Cl_S (site 10 of 10) in Ta3S5 (P1, No. 1) (doped with 10% chlorine) was studied in HSE06 (remark: doubtful: a hybrid seldom loses a moment, so this one has probably kept a false state from its start), where its calculated gap between filled and empty levels equals 0.000 eV, its net spin moment of the cell equals 0.000 μB and its largest spin moment on one atom equals 0.022 μB.
A (110) film of SrSiAs2 (about 10 Å thick (on the ordered crystal's own axes), with P for the outermost As) was studied in PBEsol, where its electron affinity equals 3.06 eV.
Within r2SCAN, neutral Va_In (site 2 of 2) in ordered Sc0.375In0.375Ga0.25N (P2/m, No. 10) (32-site supercell) is found to have a mean outward shift of the defect site's first shell of neighbours of 0.132 Å and a largest shift of a host atom of 0.192 Å.
Within HSE06, Ge_Ga (site 3 of 3) in ordered In0.625Ga0.375Sb (P1, No. 1) (1 of 6 replaced) is found to have a calculated gap between filled and empty levels of 0.000 eV.
The (11-20) surface of Cs2Y2S3Te (P3m1) (10.3 Å film) was studied in PBEsol, where its calculated smallest direct gap equals 1.436 eV.
Within HSE06, Cd2OSe (I-42d, No. 122) is found to have a formation energy of -0.84 eV/atom.
Within PBEsol, Cl_Se in Hg3SSe2 (Cmc2_1, No. 36) (doped with 25% chlorine) is found to have a calculated gap between filled and empty levels of 0.000 eV.
Bi_Pt (site 2 of 2) in Pt3HfS8 (C2/m, No. 12) (1 of 9 replaced) was studied in r2SCAN, where its calculated widest gap near the Fermi level equals 0.309 eV and its calculated gap between filled and empty levels equals 0.019 eV.
Se_O in Al2Sc6O (Fm-3m, No. 225) (1 of 4 replaced) was studied in r2SCAN, where its substitution energy equals 4.92 eV.
Neutral Va_Zn (4-fold site) in Sn4Zn3CuBa2 (P-4m2, No. 115) (pure-element reservoirs, 30-atom supercell) was studied in PBEsol (remark: doubtful), where its formation energy equals 0.65 eV.
Within LDA, Rb2LiInF6 (Fm-3m) is found to have a calculated widest gap near the Fermi level of 5.389 eV and a calculated gap between filled and empty levels of 5.389 eV.
MnYSiN (P4/nmm, No. 129) was studied in HSE06, where its density of states within about 0.2 eV of the Fermi level equals 0.302 states/eV per atom, its spin polarisation near the Fermi level equals -25.16 % and its largest spin moment on one atom equals 2.611 μB.
Within r²SCAN+D3(BJ)-ATM+SOC, neutral Va_Sn (site 3 of 4) in Sn8Cu7Au (P-3m1, No. 164) (48-site supercell) is found to have a density of states within about 0.4 eV of the Fermi level of 0.326 states/eV per atom.
Within HSE06, Cl_F in MnTl2MgF6 (Fm-3m, No. 225) (1 of 18 replaced) is found to have a calculated widest gap near the Fermi level of 4.169 eV, a calculated gap between filled and empty levels of 4.169 eV, a net spin moment of the cell of 15 μB and a largest spin moment on one atom of 4.502 μB.
A neutral In vacancy (site 1 of 2) in La2YIn3Te6 (C2/m) (36-atom cell) was studied in r2SCAN, where its calculated widest gap near the Fermi level equals 0.685 eV and its calculated gap between filled and empty levels equals 0.000 eV.
In substituting for Ga in Nb6PdGa (Pm-3) (1 in 4) was studied in r2SCAN, where its lattice constant a equals 5.186 Å, its mean distance from the doped site to its 12 nearest neighbours equals 2.996 Å and its change in volume per atom equals 1.086 %.